First-principles data

Q: What does HSE06 give for Mn3Cr2Si3O12 in Ia-3d, No. 230?
A: The ion-clamped dielectric constant is 3.64, the refractive index is 1.91, the birefringence δ is 0.000, the electronic zero-frequency reflectivity R(0) is 0.098 and the electronic polarisability is 22.8 Å³ per formula unit.

Q: What does HSE06 give for Sr2NF (strontium nitride fluoride) in Fd-3m, No. 227?
A: The ion-clamped dielectric constant is 3.97, the refractive index is 1.99, the birefringence δ is 0.000, the electronic zero-frequency reflectivity R(0) is 0.110 and the electronic polarisability is 8.95 Å³ per formula unit.

In the lab, AlF3 (R-3c) shows a refractive index of 1.35 (at 500 nm).
Q: What does r2SCAN give for beta-aluminium fluoride?
A: The ion-clamped dielectric constant is 1.80, the ionic dielectric constant ε_ion is 2.38, the refractive index is 1.34, the birefringence δ is 0.008, the electronic zero-frequency reflectivity R(0) is 0.021 and the electronic polarisability is 2.46 Å³ per formula unit.

Q: What does HSE06 give for Ba2MnSe2F2 in P-4m2, No. 115?
A: The ion-clamped dielectric constant is 4.24, the refractive index is 2.06, the birefringence δ is 0.184, the electronic zero-frequency reflectivity R(0) is 0.120 and the electronic polarisability is 20.9 Å³ per formula unit.

Task: estimate the r²SCAN+U and HSE06 result for CuMgCoF6 in C2/c, No. 15.
Answer: ion-clamped dielectric constant 2.31, ionic dielectric constant ε_ion 3.60, refractive index 1.52, birefringence δ 0.029, electronic zero-frequency reflectivity R(0) 0.043 and electronic polarisability 7.27 Å³ per formula unit

Task: estimate the HSE06 result for Cu2CdO4 in I41/a, No. 88.
Answer: ion-clamped dielectric constant 7.29, refractive index 2.70, birefringence δ 0.611, electronic zero-frequency reflectivity R(0) 0.211 and electronic polarisability 12.1 Å³ per formula unit

Task: estimate the HSE06 result for Sr3LaNb3O12 in R3.
Answer: ion-clamped dielectric constant 4.27, refractive index 2.07, birefringence δ 0.166, electronic zero-frequency reflectivity R(0) 0.121 and electronic polarisability 31.6 Å³ per formula unit

Task: estimate the r2SCAN result for AgGaCr2O8 in P-3, No. 147 (remark: has imaginary modes).
Answer: ion-clamped dielectric constant 4.26, refractive index 2.07, birefringence δ 0.232, electronic zero-frequency reflectivity R(0) 0.121, electronic polarisability 20.0 Å³ per formula unit and frequency of the highest polar LO mode 1041 cm-1

Q: What does r2SCAN give for SrAgP in P63/mmc, No. 194?
A: The ion-clamped dielectric constant is 11.0, the ionic dielectric constant ε_ion is 10.4, the refractive index is 3.32, the birefringence δ is 0.716, the electronic zero-frequency reflectivity R(0) is 0.288 and the electronic polarisability is 12.8 Å³ per formula unit.

Task: estimate the r²SCAN and r²SCAN+rVV10 result for TeSe2 in P21.
Answer: ion-clamped dielectric constant 11.4, ionic dielectric constant ε_ion 4.81, refractive index 3.38, birefringence δ 1.003, electronic zero-frequency reflectivity R(0) 0.295 and electronic polarisability 17.3 Å³ per formula unit

Q: What does HSE06 give for LaSc3S6 in P21/m, No. 11?
A: The ion-clamped dielectric constant is 6.93, the refractive index is 2.63, the birefringence δ is 0.042, the electronic zero-frequency reflectivity R(0) is 0.202 and the electronic polarisability is 33.6 Å³ per formula unit.

Q: What does r²SCAN and r²SCAN+rVV10 give for SrCa5Se6 in C2/m, No. 12?
A: The ion-clamped dielectric constant is 5.05, the ionic dielectric constant ε_ion is 5.79, the refractive index is 2.25, the birefringence δ is 0.000, the electronic zero-frequency reflectivity R(0) is 0.147 and the electronic polarisability is 43.7 Å³ per formula unit.